Calculated properties

Task: estimate the r2SCAN+rVV10 result for anti-Ruddlesden-Popper Ca4Sb2O (#139).
Answer: density 3.95 g cm⁻³, decomposition energy (negative if stable) -74 meV/atom and cohesive energy Ec 4.35 eV atom⁻¹

Q: What does r2SCAN+U give for CoFe3Rh2O9 (#193)?
A: The density is 5.94 g cm⁻³ and the N(EF) is 0.143 per eV per atom.

Task: estimate the r2SCAN+rVV10 result for CrS2 (C2/m).
Answer: density 3.64 g cm⁻³ and cohesive energy Ec 4.16 eV atom⁻¹

Q: What does r2SCAN+rVV10 give for ScCr2As2 (#129)?
A: The density is 5.70 g cm⁻³, the decomposition energy (negative if stable) is 79 meV/atom, the cohesive energy Ec is 4.30 eV atom⁻¹ and the N(EF) is 0.26 per eV per atom.

Q: What does DFT-r2SCAN give for Ni3AlSn (#6)?
A: The density is 7.93 g cm⁻³, the decomposition energy (negative if stable) is 40 meV/atom, the cohesive energy Ec is 4.52 eV atom⁻¹ and the N(EF) is 0.53 per eV per atom.

Q: What does DFT-r2SCAN give for yttrium borate (#4)?
A: The density is 4.65 g cm⁻³, the decomposition energy (negative if stable) is 107 meV/atom and the cohesive energy Ec is 7.04 eV atom⁻¹.

Task: estimate the DFT-r2SCAN result for K2Zn7Po4 (#10) (spin-unpolarized).
Answer: density 6.29 g cm⁻³, cohesive energy Ec 1.81 eV atom⁻¹ and N(EF) 0.285 per eV per atom

Task: estimate the DFT-r2SCAN result for ZnTi2Te4 (#12).
Answer: density 6.26 g cm⁻³, decomposition energy (negative if stable) 93 meV/atom, cohesive energy Ec 3.53 eV atom⁻¹ and N(EF) 0.26 per eV per atom

Q: What does r2SCAN+U give for SrFeSi2O6 (#60)?
A: The density is 4.13 g cm⁻³ and the decomposition energy (negative if stable) is 29 meV/atom.

Task: estimate the DFT-r2SCAN result for Be12Sb4O21 (#36).
Answer: density 4.53 g cm⁻³, decomposition energy (negative if stable) -9 meV/atom and cohesive energy Ec 5.54 eV atom⁻¹

Task: estimate the DFT-r2SCAN result for Co3Si (#225).
Answer: density 7.99 g cm⁻³, decomposition energy (negative if stable) -1 meV/atom, cohesive energy Ec 4.95 eV atom⁻¹ and N(EF) 0.70 per eV per atom

Q: What does DFT-r2SCAN give for Sr3Tm2Si5 (#63)?
A: The density is 4.58 g cm⁻³, the decomposition energy (negative if stable) is 209 meV/atom and the N(EF) is 0.24 per eV per atom.

Q: What does DFT-r2SCAN give for Ag2RhHfO5 (P21/m)?
A: The density is 8.09 g cm⁻³, the decomposition energy (negative if stable) is 141 meV/atom and the cohesive energy Ec is 5.02 eV atom⁻¹.

Task: estimate the r2SCAN+U result for Ti2SiO6 (#136).
Answer: density 4.26 g cm⁻³ and decomposition energy (negative if stable) 95 meV/atom

Task: estimate the r2SCAN+rVV10 result for Ag2S2O5 (#8).
Answer: density 4.56 g cm⁻³, decomposition energy (negative if stable) 61 meV/atom and cohesive energy Ec 3.90 eV atom⁻¹

Task: estimate the r2SCAN+U+rVV10 result for CoCrF7 (#87).
Answer: density 3.79 g cm⁻³ and decomposition energy (negative if stable) 24 meV/atom

Task: estimate the DFT-PBEsol result for Cr2GaN MAX phase.
Answer: density 7.15 g cm⁻³, decomposition energy (negative if stable) 13 meV/atom and N(EF) 0.68 per eV per atom
Experiment gives it a density of 6.82 g/cm³ (theoretical density from lattice parameters).

Task: estimate the r2SCAN+rVV10 result for Cu2Sn2O5 (#1).
Answer: density 6.67 g cm⁻³, decomposition energy (negative if stable) 81 meV/atom, cohesive energy Ec 4.67 eV atom⁻¹ and N(EF) 0.06 per eV per atom

Q: What does DFT-r2SCAN give for Ag2InGe (#51)?
A: The density is 8.35 g cm⁻³, the decomposition energy (negative if stable) is 40 meV/atom, the cohesive energy Ec is 3.01 eV atom⁻¹ and the N(EF) is 0.22 per eV per atom.

Task: estimate the DFT-r2SCAN result for U2Ir3Si (P63/mmc).
Answer: density 17.54 g cm⁻³, cohesive energy Ec 7.04 eV atom⁻¹ and N(EF) 0.827 per eV per atom

Q: What does DFT-r2SCAN give for Nb2MnC2 (#164)?
A: The density is 7.17 g cm⁻³, the decomposition energy (negative if stable) is 357 meV/atom, the cohesive energy Ec is 6.44 eV atom⁻¹ and the N(EF) is 0.49 per eV per atom.

Q: What does r2SCAN+rVV10 give for Mn7Rh8P (#221)?
A: The density is 9.43 g cm⁻³, the decomposition energy (negative if stable) is -1 meV/atom, the cohesive energy Ec is 5.12 eV atom⁻¹ and the N(EF) is 0.57 per eV per atom.

Q: What does r2SCAN+rVV10 give for NbMoMn3P5 (#187)?
A: The density is 5.97 g cm⁻³, the decomposition energy (negative if stable) is 22 meV/atom, the cohesive energy Ec is 4.79 eV atom⁻¹ and the N(EF) is 0.50 per eV per atom.

Task: estimate the DFT-r2SCAN result for Hf3V6MnAl2 (P3m1).
Answer: density 8.01 g cm⁻³, decomposition energy (negative if stable) 133 meV/atom, cohesive energy Ec 4.89 eV atom⁻¹ and N(EF) 0.90 per eV per atom

Q: What does DFT-r2SCAN give for Zr3Mn3N (#227)?
A: The density is 6.68 g cm⁻³, the decomposition energy (negative if stable) is -7 meV/atom, the cohesive energy Ec is 5.20 eV atom⁻¹ and the N(EF) is 0.61 per eV per atom.

Q: What does DFT-r2SCAN give for La4Co5Ru (#5)?
A: The density is 7.73 g cm⁻³, the decomposition energy (negative if stable) is 73 meV/atom, the cohesive energy Ec is 4.62 eV atom⁻¹ and the N(EF) is 0.75 per eV per atom.

Task: estimate the r2SCAN+rVV10 result for Sr4BiSbTe (#24).
Answer: density 5.37 g cm⁻³, decomposition energy (negative if stable) -16 meV/atom and cohesive energy Ec 3.69 eV atom⁻¹

Q: What does r2SCAN+U+rVV10 give for GeW2O7 (#62)?
A: The density is 7.69 g cm⁻³ and the decomposition energy (negative if stable) is 108 meV/atom.

Q: What does r2SCAN+U give for Cu2WTcO6 (#148)?
A: The density is 7.88 g cm⁻³.

Task: estimate the DFT-r2SCAN result for SrNi2C2 (#38).
Answer: density 5.77 g cm⁻³, decomposition energy (negative if stable) 189 meV/atom, cohesive energy Ec 5.23 eV atom⁻¹ and N(EF) 0.17 per eV per atom

Task: estimate the DFT-r2SCAN result for Mn2Fe3NiGe2 (#115).
Answer: density 8.00 g cm⁻³, cohesive energy Ec 4.17 eV atom⁻¹ and N(EF) 0.666 per eV per atom

Q: What does DFT-r2SCAN give for Y2CuHfO6 (Pc)?
A: The density is 7.10 g cm⁻³, the decomposition energy (negative if stable) is 44 meV/atom and the cohesive energy Ec is 6.76 eV atom⁻¹.